Crystal  System  Theory  Remark  Mo 3d5/2 binding energy (referenced to the Fermi level, calibrated to one measured line) [eV]  ΔBE(Mo 3d5/2) vs. the substrate peak [eV]
Mo(110), with half a layer of O in threefold hollows (2×1)  surface Mo atom (bonded to 10 Mo, and to O of the adsorbate; 1.2 Å below the adsorbate-free surface's top heavy atom) beside reacted BuPO3H2 (split into C4H10O3P (on Mo) and H (on O)), coverage 0.55 per nm²  PBEsol ΔSCF on r2SCAN+rVV10 geometries  its lab check passed, but had no case like this; other products may be lower  227.76  -0.14